- amorphous InGaZnO4, Ga atom (bonded to 4 O; 3.65 Å from the defect) at an O vacancy holding one H (charge +1; as H on metal; the missing O was bonded to 1 In, 1 Ga and 2 Zn; nearest metals Ga at 1.9 Å, In at 2.3 Å, Zn at 2.6 Å, Zn at 3.1 Å and In at 3.6 Å): LAK on r2SCAN geometries (remark: such values missed their lab check; a learned potential made the glass; includes a lasting rearrangement of the glass) quadrupole interaction constant C_Q of the ⁷¹Ga nucleus 13.5 MHz
- W(NtBu)2(NMe2)2 adsorbed on amorphous SiO2 with 4.1 OH per nm², molecular adsorption, coverage 0.34 nm⁻²: rev-vdW-DF2//r2SCAN+rVV10 (remark: the same calculation in r2SCAN+rVV10 missed its lab check; one small patch, and a learned potential made the glass; the surface is metastable, as it has a lower form) adsorption energy, negative when adsorption is favourable -1.16 eV
- surface reaction BNB_ads → BN_ads + B_ads on single-crystal Ru(0001): harmonic transition-state theory on rev-vdW-DF2 (remark: this method missed its lab check on barriers) log10(kf/s⁻¹) at 200 °C -4.3, log10(kf/s⁻¹) at 300 °C -1.3, log10(kf/s⁻¹) at 400 °C 0.8, log10(k_rev/s⁻¹) at 300 °C, per site at unit coverages 4.2
- thermal-mode ALD Mo on Mo(110) (precursor: MoO2Cl2, co-reactant: B2H6), doses: 10 Pa for 2 s then 100 Pa for 10 s, with 5 s purges: a mean-field microkinetic model on RPBE//rev-vdW-DF2 (worse than guessing on published processes) (remark: this model missed its lab check; saturation is unsure, as dense layers rebuild the surface; no growth of Mo, with solid B favoured; that may be false, as this functional puts deposition too far uphill) net areal density of Mo atoms added per cycle at 200 °C 0.00 atoms/nm², net areal density of Mo atoms added per cycle at 300 °C 0.00 atoms/nm², net areal density of Mo atoms added per cycle at 400 °C 0.00 atoms/nm²
- TiCp(NMe2)3 adsorbed on hydroxylated α-Al2O3(0001), with 15.3 bridging OH per nm², molecular adsorption, coverage 0.73 nm⁻²: ωB97M-V//r2SCAN+rVV10 (remark: not checked against measurements) adsorption energy, negative when adsorption is favourable -1.15 eV